Computed values

## tetragonal CdHgSeTe in P-4m2, Pmm2 ordered phase, 33% dissimilar pairs
r2SCAN results
cell volume per atom: 32.2 A^3/atom

## trigonal InNi2PdSb in P3m1
r2SCAN results
a-axis length: 4.200 Å
lattice constant c: 5.351 Å
mass density: 9.350 g/cm^3
mean nearest-neighbor separation: 2.559 Å
shortest In nearest-neighbour distance: 2.644 Å
first-shell In bond distance (max.): 2.796 Å